Calculated properties

LaPdIn2 (No. 63) by MACE-MPA-0 (machine-learned potential) -> formation energy from the elements -0.69 eV atom⁻¹
Y3Ru2Ni (No. 123), +2% isotropic strain within the (110) plane by PBEsol -> frequency of the lowest Γ-point optical mode (negative values denote imaginary frequencies) 61.93 cm⁻¹
CaCu4In (No. 216) by vdW-DF-C09 -> formation energy from the elements -0.19 eV atom⁻¹
Ga4AlBN6 (No. 146), uniaxially strained by +2% along [0001], zero transverse strain by MACE-MPA-0 (machine-learned potential) -> E(ε) − E(0) 3.946 meV/atom, uniaxial stress (tension positive) 6.163 GPa
Mg5ZnO6 (No. 164), +1.5% isotropic strain within the (0001) plane by r²SCAN -> lattice parameter a 3.022 Å, cell length c 14.48 Å, mass density 4.102 g/cm^3, average distance from each atom to its closest neighbor 2.116 Å, shortest Zn nearest-neighbour distance 2.147 Å, first-shell Zn bond distance (max.) 2.147 Å
VPSe (Immm), on the lattice of NbPSe by PBEsol -> computed bandgap energy 0.00 eV
Ti2Mo2C3 (No. 139) by HSE06 (remark: doubtful: it includes the strain energy of another functional's geometry) -> formation energy from the elements -0.44 eV atom⁻¹
SrPtGa (No. 194) by r²SCAN -> lattice parameter a 4.320 Å, cell length c 8.964 Å, mass density 8.077 g/cm^3, average distance from each atom to its closest neighbor 2.781 Å